Pd9Cu2Bi (space group P4/mmm) was studied in DFT (r2SCAN), where its mean ε2 over 800–2500 nm (interband only, no Drude term) equals 67.

Within DFT (r2SCAN), IrPd2Sn4 (space group R-3m) is found to have a mean ε2 over 800–2500 nm (interband only, no Drude term) of 25.

LaRu2Ge2 (space group I4/mmm) was studied in DFT (r2SCAN), where its mean ε2 over 800–2500 nm (interband only, no Drude term) equals 20.

Within DFT (r2SCAN), YSc2MgN (space group P4/mmm) is found to have a mean ε2 over 800–2500 nm (interband only, no Drude term) of 19.

Mg6ZnIn2 (space group P42/mnm) was studied in DFT (r2SCAN), where its mean ε2 over 800–2500 nm (interband only, no Drude term) equals 62.

Within DFT (r2SCAN), Pd6Cu5Ge (space group Cmmm) is found to have a mean ε2 over 800–2500 nm (interband only, no Drude term) of 38.

Within DFT (r2SCAN), SrMnRuGe2 (space group I-4m2) is found to have a mean ε2 over 800–2500 nm (interband only, no Drude term) of 17.

Within DFT (r2SCAN), Y2Ru4Ge3P (space group P4mm) is found to have a mean ε2 over 800–2500 nm (interband only, no Drude term) of 20.

Within r²SCAN+rVV10, Y5Bi4Te (space group I4/m) is found to have a mean ε2 over 800–2500 nm (interband only, no Drude term) of 3.5.

Within DFT (r2SCAN), NbVGaC (space group P-3m1) is found to have a mean ε2 over 800–2500 nm (interband only, no Drude term) of 27.

Hf2ZrAl (space group P4/mmm) was studied in DFT (r2SCAN), where its mean ε2 over 800–2500 nm (interband only, no Drude term) equals 49.

Pd5HgP (space group P4/mmm) was studied in DFT (r2SCAN), where its mean ε2 over 800–2500 nm (interband only, no Drude term) equals 33.

Hf3Ni2RhGa3 (space group P-62m) was studied in DFT (r2SCAN), where its mean ε2 over 800–2500 nm (interband only, no Drude term) equals 23.

Zr5Fe4Zn (space group P4/mmm) was studied in DFT (r2SCAN), where its mean ε2 over 800–2500 nm (interband only, no Drude term) equals 42.

Pd4AgBi (space group C2/m) was studied in DFT (r2SCAN), where its mean ε2 over 800–2500 nm (interband only, no Drude term) equals 44.

BaNbRuAs2 (space group I-4m2) was studied in DFT (r2SCAN), where its mean ε2 over 800–2500 nm (interband only, no Drude term) equals 19.